crystal; space group; system; method; remark; ionization potential [eV]
SrCoSeO₆(11-20) slab; No. 149; 7.3 Å film; HISS; doubtful: this k-mesh is coarse for a metal; 8.5
WTe2; P-6m2; sheet, 1 layer; rVV10; -; 4.8
CsRb₄I₅(11-20) slab; No. 166; 10.4 Å film; HSE06; -; 5.9
Ca₂Ta₂O₇(110) slab; No. 12; 16.3 Å film; HSE12+SOC; -; 7.9
Te₂Se; No. 186; atomically thin sheet, 4 layers; r2SCAN+D3(BJ); doubtful; 5.9
Re2S3Se; P-1; sheet, 2 layers; rev-vdW-DF2; -; 5.8
Bi₄Sb₂S₂Te₇; No. 1; atomically thin sheet, 2 layers; HSE06+D3(BJ); doubtful; 5.6
Ag₂SiTe₃(010) slab; No. 14; 3.6 Å film; optB88-vdW; -; 5.4
CdHgTe2; -; (001) film, about 12 Å thick (on the ordered crystal's own axes); TASK; -; 4.8
VO2; Cmcm; (110) surface, 14.0 Å film; HSE06; -; 5.0
YCuS2; P212121; (001) surface, 18.5 Å film; PBEsol; -; 5.5
NaH3ZnO3; P42bc; (110) surface, 7.6 Å film; MS-PBEl; -; 6.2
LiH2N; C2/c; sheet, 2 layers; HSE06+D3; -; 5.2
Ca2ScSbO6; P21/c; (010) surface, 8.5 Å film; LDA; -; 6.3
SbBO₃; No. 2; atomically thin sheet, 1 layer; rVV10; -; 6.0
SrZnAsF; P4/nmm; (100) surface, 8.1 Å film; PBEsol; -; 3.7
InAlSe₂(010) slab; No. 2; 20.2 Å film; LDA; -; 5.2
Cu₄ZrS₄(001) slab; No. 121; 16.0 Å film; PBEsol; -; 5.8
VNICl₃; No. 2; atomically thin sheet, 2 layers; r2SCAN+rVV10; -; 6.8
LuVO4; -; (001) film, about 8 Å thick (on the ordered crystal's own axes); HSE12s; -; 8.8
InGaBi2; I-42d; (110) surface, 6.9 Å film; r²SCAN; -; 4.3
Pb3Se2Te; P2/m; (110) surface, 3.8 Å film; HSE06; -; 4.5
Cs2Li3Br5; C2/m; (010) surface, 6.5 Å film; HSE06; -; 6.4
CsICl₆(11-20) slab; No. 166; 20.0 Å film; LDA; -; 7.3
Hf₂SnS₆; No. 162; atomically thin sheet, 2 layers; HSE12s; -; 7.4
SiSTe; No. 14; atomically thin sheet, 1 layer; HSE06+D3; -; 6.2
CaC₄O₄(110) slab; No. 141; 7.3 Å film; HSE06; -; 8.0
Pt₂S₃Se; No. 8; atomically thin sheet, 2 layers; WC; doubtful; 5.9
Bi₃AsSe₃(010) slab; No. 11; 8.4 Å film; HSE12s; -; 5.3
Rb₅ClI₄(001) slab; No. 71; 12.7 Å film; HSE06; -; 5.6
SnGe₃(010) slab; No. 44; 6.8 Å film, hydrogen-capped; HISS; doubtful: this k-mesh is coarse for a metal; 4.9
Cs3H2F; Immm; (001) surface, 19.6 Å film; SCAN+rVV10; -; 3.2